Computed values

[DFT (PBE)] ordered Hf0.5Ti0.5N (space group #187), Sn_{Ti} center, site fraction 1/9 (remark: doubtful: it includes the strain energy of another functional's geometry): substitution energy = 7.43 eV
[DFT (PBEsol)] Al2NP (space group #160), C_{P} center, site fraction 1/7 (remark: doubtful: it includes the strain energy of another functional's geometry): substitution energy = 0.57 eV
[r2SCAN meta-GGA] ordered HgSe0.5Te0.5 (space group #160), Cu_{Hg} center (next to 3 Se and 1 Te), site fraction 1/14 (remark: doubtful): substitution energy = 0.46 eV
[PET-OMat-S (machine-learned potential)] ordered CuAl0.5Ga0.5Se2 (space group #82), Bi_{Se} center, site fraction 1/16: substitution energy = 2.19 eV
[LAK] Ga2Al2N3As (space group P3m1), Hg substituting for Al (next to 4 N), 1 in 8 (remark: doubtful: it includes the strain energy of another functional's geometry): substitution energy = 4.21 eV
[DFT (PBEsol)] AsSiTa (space group #129), Ga_{Si} center, site fraction 1/8: substitution energy = 0.45 eV
[DFT (PBEsol)] zinc-blende indium antimonide (space group #216), Mg_{In} center, site fraction 1/16: substitution energy = -0.02 eV
[DFT-LDA] Ga2NP (space group P-4m2), C substituting for N, 1 in 8: substitution energy = 2.42 eV
[optB88-vdW] AlS2Tl (space group #194), Mn_{Al} center, site fraction 1/8 (remark: doubtful: it includes the strain energy of another functional's geometry): substitution energy = 1.53 eV
[LAK] beta-NaFeO2-type magnesium silicon nitride, O_{N} center (site 1 of 2), site fraction 1/16 (remark: doubtful: it includes the strain energy of another functional's geometry): substitution energy = 1.09 eV
[PET-OMat-S (machine-learned potential)] D022 titanium trialuminide, Hg_{Al} center (site 2 of 2), site fraction 1/27: substitution energy = 0.97 eV
[DFT-LDA] GaO4ScZn (space group #160), Cd_{Sc} center, site fraction 1/4 (remark: doubtful: it includes the strain energy of another functional's geometry): substitution energy = 8.15 eV
[DFT (PBE)] ordered Mg0.75Zn0.25O (space group #11), P_{O} center (next to 3 Mg and 3 Zn), site fraction 1/16: substitution energy = 6.79 eV
[MACE-MPA-0 (machine-learned potential)] defect chalcopyrite zinc thiogallate, Cl_{S} center, site fraction 1/20: substitution energy = -0.17 eV
[MACE-MPA-0 (machine-learned potential)] ordered HgS0.5Se0.5 (space group #156), Bi_{S} center (site 1 of 2), site fraction 1/8: substitution energy = 1.04 eV
[r2SCAN meta-GGA] ordered W0.5Mo0.5O2, Cr_{Mo} center in a sheet, site fraction 1/6 (remark: doubtful): substitution energy = 0.87 eV
[DFT (PBEsol)] tetragonal WSi2 (space group I4/mmm), Sn substituting for Si, 1 in 18: substitution energy = 2.24 eV
[DFT (PBE)] CdS3Sn (space group #148), In_{Cd} center, site fraction 1/6: substitution energy = 0.17 eV
[r2SCAN meta-GGA] tungsten mononitride (WN) (space group #186), C_{N} center, site fraction 1/18: substitution energy = 1.41 eV
[SevenNet-l3i5+D3(BJ) (machine-learned potential)] ε-gallium selenide, Fe_{Ga} center (site 2 of 2), site fraction 1/16: substitution energy = 1.47 eV
[MACE-MPA-0 (machine-learned potential)] alpha-cristobalite silica (space group #92), B_{Si} center, site fraction 1/8: substitution energy = 3.68 eV
[PET-OMat-S (machine-learned potential)] Ge (space group P-3m1), Ga substituting for Ge, 1 in 36: substitution energy = 0.14 eV
[DFT (PBEsol)] Sr2Ca2SiGe (space group Pmn21), La substituting for Ca (next to 1 Ge and 3 Si), 1 in 8: substitution energy = 0.33 eV
[DFT (PBEsol)] tetragonal zirconia, Ta_{Zr} center, site fraction 1/8: substitution energy = 3.39 eV